Computed values

DFT (LDA) gives the (11-20) surface of CrIr [P-6m2] (4.0 Å film) (remark: doubtful: the result may owe much to the strain of another method's geometry) a WF of 4.67 eV.
DFT (PBEsol) gives the (11-20) surface of Co1 Fe2 Ni1 [R3m, no. 160] (thickness t = 6.2 Å) (remark: doubtful: the cells may differ in a second way, such as a distortion that only some of them made, so their differences needn't come from the stated change) a WF of 4.32 eV.
hybrid DFT (HSE06) gives the (100) surface of Ba1 P1 Ru1 Zn1 [P4/nmm, no. 129] (thickness t = 4.0 Å) a WF of 3.14 eV.
BEEF-vdW gives the (001) surface of Pd8 Pt2 Rh1 [C2/m, no. 12] (thickness t = 11.8 Å) a WF of 5.18 eV.
DFT (r2SCAN) predicts that the (10-10) surface of In5 Ni1 Y3 [P-62m, no. 189] (thickness t = 6.4 Å) has a WF of 3.75 eV.
hybrid DFT (HSE06) gives the (001) surface of S2 Zr5 [C2/c, no. 15] (thickness t = 12.7 Å) a WF of 3.49 eV.
DFT (PBEsol) gives the (110) surface of Mn1 N2 Ni1 [I-42d, no. 122] (thickness t = 7.5 Å) a WF of 5.14 eV.
DFT (r2SCAN) gives the (101) surface of Cu1 Sr2 [I4/mcm, no. 140] (thickness t = 12.9 Å) a WF of 2.51 eV.